Calculated properties

formula  space group  case  functional  remark  electron affinity [eV]
AlO9V3  C2/c, #15  (001) slab, outermost layer half a layer of AlO, subsurface O, from the bulk band edges  r²SCAN  -  5.54
SrHf(AsO4)2  C2/m  (101) surface, ending in 2 O over 2 O and As, from the bulk band edges  HSE06  -  2.82
Ca2HfS4  Cmmm, #65  (201) slab, outermost layer S, subsurface Ca2HfS2, from the bulk band edges  HSE06  -  3.17
CoO3Sm  Pnma, #62  (010) slab, outermost layer half a layer of Co, subsurface O, from the bulk band edges  r2SCAN+U  4f levels left out  4.56
Ba2FeS5Sb  Pnma, #62  (100) slab, outermost layer S, subsurface Sb, from the bulk band edges  r2SCAN+rVV10  -  4.50
MgMnGa4Se8  P-4  (102) surface, ending in Se over MnGa2Se3, from the bulk band edges  HSE06  -  3.85
SbSe3Si  R-3, #148  (0001) slab, outermost layer 3 Se, subsurface Si, from the bulk band edges  r2SCAN+rVV10  -  4.37
RbLuS2  R-3m  (10-11) surface, ending in half a plane of Rb over S, from the bulk band edges  HSE06  -  1.47